* MoO2Cl2, N substituting for O (site 2 of 2) in a sheet, 12.5% N: HSE12s ionization energy 8.88 eV
* K2SCl4Br2(101) surface (I4/m), film thickness 17.0 Å: PBEsol+D3(BJ) ionization energy 6.23 eV
* CaRhSiN (P4/nmm), (100) surface, 3.9 Å film: r2SCAN meta-GGA ionization energy 3.45 eV
* NaLi4NBr2(11-20) surface (R-3m), film thickness 7.6 Å: DFT (PBEsol) ionization energy 3.46 eV
* GaAl2AsSb2 (Cm), (010) surface, 4.2 Å film: HSE06 hybrid DFT ionization energy 5.59 eV
* Cd2SSe (I41/amd), (110) surface, 7.8 Å film: HISS (remark: doubtful: this k-mesh is coarse for a metal) ionization energy 5.85 eV
* Rb2ZrBr6 (Fm-3m), (111) surface, 12.3 Å film: DFT (PBEsol) ionization energy 6.30 eV
* Rb2LiRhBr6 (P-3m1), (11-20) surface, 14.5 Å film: HISS ionization energy 7.42 eV
* BaPdS2(110) surface (Cmcm), film thickness 17.0 Å: HSE06 hybrid DFT ionization energy 4.23 eV
* ordered Hg0.2Zn0.8S0.6Te0.4(11-20) surface (R3m), film thickness 6.1 Å: HSE12 ionization energy 6.32 eV
* PbN3Br(010) surface (Pnma), film thickness 8.4 Å: HISS ionization energy 7.05 eV
* KH2N(010) surface (P21212), film thickness 10.5 Å: DFT (PBEsol) ionization energy 3.04 eV
* ordered PbSe0.5Te0.5(11-20) surface (R3m), film thickness 8.7 Å: HSEsol ionization energy 5.14 eV
* HgB2C8N8 (P-3m1), nanosheet, number of layers: 2: rVV10 ionization energy 9.66 eV
* indium(II) bromide(001) surface (Pnna), film thickness 10.3 Å: r2SCAN meta-GGA ionization energy 6.69 eV
* ordered BeSe0.5Te0.5(110) surface (I-42d), film thickness 9.5 Å: PBEsol+D3 ionization energy 5.61 eV
* ordered In0.25Al0.75P0.5As0.5(010) surface (Cm), film thickness 4.0 Å: DFT (PBEsol) ionization energy 5.71 eV
* CdZn4S3Te2 (Imm2), (010) surface, 8.1 Å film: DFT (PBEsol) ionization energy 4.88 eV
* gallium monosulfide(100) surface (Pnnm), film thickness 10.4 Å: mTASK ionization energy 5.79 eV; vs expt.: GaS (P63/mmc): ionisation energy 6.5 eV
* BiNbO4 (C2/c), (010) surface, 16.8 Å film: DFT (PBEsol) ionization energy 7.37 eV
* lead monoselenide(10-10) surface (P63/mmc), film thickness 7.3 Å: HSE06 hybrid DFT ionization energy 5.14 eV
* ordered HfS1.5Te0.5 (C2/m), nanosheet, number of layers: 2: r2SCAN-L ionization energy 5.09 eV
* Ga4NP2As(11-20) surface (P3m1), film thickness 9.3 Å: HLE17 (remark: doubtful: the cells may differ in a second way, such as a distortion that only some of them made, so their differences needn't come from the stated change) ionization energy 6.21 eV
* ordered Cd0.25Zn0.75S0.5Te0.5(11-20) surface (P3m1), film thickness 10.3 Å: r2SCAN meta-GGA ionization energy 5.57 eV
* CdHg3ZnTe5 (R3m), (11-20) surface, 6.8 Å film: HSE06 hybrid DFT ionization energy 5.46 eV
* Mn2SnS6 (C2/m), sheet, 1 layer: PBEsol+SOC ionization energy 6.13 eV
* Ca2ScSbO6 (P21/c), (010) surface, 8.5 Å film: HISS+SOC ionization energy 7.71 eV
* CaMgBi(100) surface (I4/mmm), film thickness 4.5 Å: r2SCAN meta-GGA ionization energy 3.61 eV
* CsHSe, (100) film, about 10 Å thick (on the ordered crystal's own axes), with Na for the outermost Cs: HSE06 hybrid DFT ionization energy 5.55 eV
* dipotassium ditungstate(010) surface (P21/c), film thickness 6.9 Å: r2SCAN meta-GGA ionization energy 5.83 eV
* ordered Sr0.5Ca0.5TiO3(100) surface (I-42m), film thickness 5.4 Å: BEEF-vdW ionization energy 5.85 eV
* CuGePSe(11-20) surface (R3m), film thickness 17.3 Å: HSE06 hybrid DFT ionization energy 4.97 eV